First-principles data

crystal  case  theory  remark  log10 of the site-normalized net reaction rate in s⁻¹ at 150 °C, with competing channels neglected  log10 of the site-normalized net reaction rate in s⁻¹ at 250 °C, with competing channels neglected  log10 of the site-normalized net reaction rate in s⁻¹ at 350 °C, with competing channels neglected  log10 of the site-normalized net reaction rate in s⁻¹ at 450 °C, with competing channels neglected
H/Si(100)-(2×1) at one H per dimer atom  reaction Si-H* + MoO2Br2 → Si-(MoO2Br2·H)*, 1.18 nm² periodic slab, gas held at 10 Pa  transition-state theory on r²SCAN+rVV10  this method missed its lab check on sticking probabilities; the product can fall back, so it assumes a further step that takes 1 s; with estimated vibrations  -7.0  -8.3  -9.1  -9.7